Compound	System	Method	Remark	Ru 3d5/2 binding energy shift relative to the substrate peak [eV]
bare (110) face of RuAl	surface Ru atom (bonded to H, 6 Al and 4 Ru; level with the adsorbate-free surface's top heavy atom; one of 2 alike) beside reacted HF (split into F (on Al and Ru) and H (on Ru)), adsorbed at a surface density of 1.00 × 10¹⁴ per cm²	PBEsol ΔSCF on r2SCAN+rVV10 geometries	its lab check passed, but had no case like this; other products may be lower	-0.05